Within r2SCAN meta-GGA, intermetallic Co$_4$Pd$_3$Ni$_3$ (P3m1) (+2% uniaxial deformation along [11$\bar{2}$0]) is found to have a near-Fermi-level density of states (DOS, window half-width ≈ 0.2 eV) of 1.016 states/eV per atom, a near-E$_F$ spin polarization of -72.10 % and a largest atomic spin magnetic moment of 2.068 Bohr magnetons.

intermetallic FeCo$_3$Pt (P2$_1$/m) (P = 4 GPa) was studied in DFT (PBEsol), where its near-Fermi-level density of states (DOS, window half-width ≈ 0.2 eV) equals 0.956 states/eV per atom, its near-E$_F$ spin polarization equals -53.19 % and its largest atomic spin magnetic moment equals 2.627 Bohr magnetons.

Within TPSS, intermetallic V$_2$Cu (Fmmm) (biaxially strained by +0.8% in the (001) plane) is found to have a near-Fermi-level density of states (DOS, window half-width ≈ 0.2 eV) of 0.841 states/eV per atom and an average electron speed at the Fermi level of 3.345 10⁵ m/s.

Within rev-vdW-DF2, Hf2ZrSe4Te2 (Cm) is found to have a near-Fermi-level density of states (DOS, window half-width ≈ 0.2 eV) of 0.186 states/eV per atom.